- clean (101) face of TiO₂ in the anatase structure, surface Ti atom (bonded to H and 5 O; 0.7 Å below the adsorbate-free surface's top heavy atom) beside the adsorbed product of the step SiH3* → SiH2* + H* (earlier: SiH3(NiPr2) dissociates at its bond to NiPr2), areal coverage of 0.86 per square nanometer: PBEsol ΔSCF on r2SCAN+rVV10 geometries (remark: its lab check passed, but had no case like this; the product may have lower forms; less sure, as electrons probably drifted into a level that the hole pulls down; less sure for a transition metal in a compound) Ti 2p3/2 CLS relative to the substrate component -0.61 eV
- clean (001)-oriented C54 TiSi₂ surface, surface Ti atom (bonded to H and 8 Si, and to C of the adsorbate; level with the adsorbate-free surface's top heavy atom; one of 2 alike) beside intact adsorbed Ta(NMe2)5, areal coverage of 0.64 per square nanometer: PBEsol ΔSCF on r2SCAN+rVV10 geometries (remark: its lab check passed, but had no case like this; the thin slab distorts; the surface is metastable, as it has a lower form; at best metastable, as a reacted form is lower) Ti 2p3/2 CLS relative to the substrate component 0.44 eV
- (111)-oriented CoSi₂ with a bare surface ending in the atomic planes Si, Co, Si, Ti atom (bonded to 4 O, and to Co of the surface) of intact adsorbed Ti(OMe)4, areal coverage of 0.91 per square nanometer: PBEsol ΔSCF on r2SCAN+rVV10 geometries (remark: not checked against measurements; less sure for a transition metal in a compound) core-level Ti 2p3/2 binding-energy shift (relative to Ti bonded to 4 O in gaseous Ti(OMe)4, after adding the adsorbate-free surface's work function) -1.35 eV
- pristine TiN(100), surface Ti atom (bonded to 5 N, and to Si of the adsorbate; level with the adsorbate-free surface's top heavy atom) beside intact adsorbed SiH3, areal coverage of 0.86 per square nanometer: PBEsol ΔSCF on r2SCAN+rVV10 geometries (remark: its lab check passed, but had no case like this) Ti 2p3/2 CLS relative to the substrate component 0.04 eV
- Ir(111), with a quarter layer of O in fcc hollows (2×2), Ti atom (bonded to 4 Br, and to O and Ir of the surface) of intact adsorbed TiBr4, coverage 0.98 per nm²: r2SCAN ΔSCF on r2SCAN+rVV10 geometries (remark: not checked against measurements; at best metastable, as a reacted form is lower; a bond of the surface opens; less sure for a transition metal in a compound) Ti 2p3/2 BE shift from Ti with 4 bonded Br neighbors in TiBr₄ vapor (WF of the adsorbate-free surface added) -3.01 eV, titanium 2p3/2 chemical shift (initial-state part, relative to titanium bonded to 4 Br in TiBr₄ vapour, after adding the work function of the surface without adsorbates) -0.33 eV, final-state (FS) term of the Ti 2p3/2 CLS (ref. Ti bound to 4 Br in TiBr₄ gas, adsorbate-free surface WF added) -2.68 eV